First-principles data

amorphous oxide of Ga and Zn in the atomic ratio 2:1, O atom (neighbours Ga at 1.81 Å (which has 4 O), Ga at 1.84 Å (4 O), Ga at 1.90 Å (5 O)), defect-free, melt-quenched sample 1 | r2SCAN ΔSCF (remark: not checked against measurements; a learned potential made the glass) | oxygen 1s core-level binding energy minus its mean value in the film without defects 0.33 eV
gaseous Cu(OH)2, name: dihydroxocopper | binary-encounter-Bethe (BEB) theory on Hartree-Fock orbitals with an ωB97M-V threshold (remark: not checked against measurements; its ionization threshold is unsure; Hartree-Fock's electronic state may differ from DFT's) | maximum total electron-impact ionization cross section 6.47 Å² | incident electron energy at maximum ionization cross section 104 eV
free-standing (010) slab of monoclinic (P21/c) ZrO2 with 6 cation layers, each surface carrying 1 added HF per 27 Å² | r2SCAN+rVV10 (remark: not checked against measurements; sensitive to the arrangement of H; the k-mesh can miss a band edge) | electron affinity (EA) based on the bulk conduction band edge, averaged over the top and bottom surfaces 3.69 eV
NbN in P-6m2, molybdenum diffusing by the vacancy mechanism, substitutional on the Nb site, paired with a Nb vacancy, chemical potentials limited by the elemental phases or spontaneous vacancy formation, competing compounds neglected | DFT-r2SCAN (remark: this method missed its lab check; diffusion in real samples may be far faster) | Q with thermal equilibrium vacancies (Nb-rich limit) 6.86 eV | Q with thermal equilibrium vacancies (N-rich limit) 4.20 eV
interstitial hydrogen in an m-HfO2(001) stack contacted on both sides by Ti3AlC(001) electrodes, interface #1, 1.8 Å from the electrode's outermost atomic layer, 7.5×10¹³/cm² | DFT-r2SCAN (remark: one site in one model; only its sign was checked against measurements) | change in electron barrier height, ΔΦB,n (positive = higher EWF) 0.03 eV
amorphous oxide of In and Ga in the atomic ratio 1:1, Ga atom (bonded to 5 O; to 4 O without the defect; 2.49 Å from the defect) at interstitial H (charge -1; as a hydroxyl; nearest metals Ga at 2.5 Å, Ga at 2.5 Å, Ga at 2.5 Å, In at 2.5 Å and Ga at 3.1 Å) | DFT-r2SCAN (remark: such values missed their lab check; a learned potential made the glass; metals trap two of the electrons, and in HSE06 such forms are almost never as stable as charge +1; includes a lasting rearrangement of the glass) | ⁷¹Ga quadrupolar coupling constant C_Q 11.5 MHz | asymmetry parameter η of the electric field gradient tensor 0.18
the reaction NH2* + O* → NH* + OH* on Ru(10-11) | rev-vdW-DF2 (remark: this method missed its lab check; the barrier may be too low, as DFT didn't follow the whole path) | transition-state energy relative to the separately adsorbed reactants 0.93 eV
F-for-O substitution in amorphous In-Zn oxide with 1 In to every 2 Zn, Fermi level at the conduction band edge, reference states ½F2 and ½O2, oxygen site with original nearest neighbors Zn (1.99 Å) and In (2.17, 2.19, 2.35 Å) | HISS (remark: a learned potential made the glass; not checked against measurements; one site in one model) | E_f (q = +1) -1.17 eV | E_f (q = -1) 1.29 eV